{"formula": "hexagonal LaPtAs", "sg": "P6₃/mmc, #194", "case": "neutral La vacancy (V(La)) (site 1 of 2), supercell size: 36 atoms, reference: pure elements", "xc": "GGA-PBEsol", "E_f [eV]": 4.78}